First-principles data

At the DFT-r2SCAN level, an In atom (bonded to 5 O; to 6 O without the defect; 3.99 Å from the defect) at an O vacancy (charge +2; the missing O was bonded to 3 In; nearest metals In at 2.1 Å, In at 2.5 Å, In at 3.3 Å, In at 3.4 Å and In at 3.5 Å) in amorphous In2O3 (remark: not checked against measurements; a learned potential made the glass; includes a lasting rearrangement of the glass; without the cell's charged background, about 0.2 eV higher per unit of positive charge; with the core hole its sign may differ) shows an initial-state In 1s binding-energy shift (relative to its element's mean in the defect-free film) of -0.09 eV and an initial-state In 1s binding-energy shift (relative to the same atom without the defect) of 0.08 eV.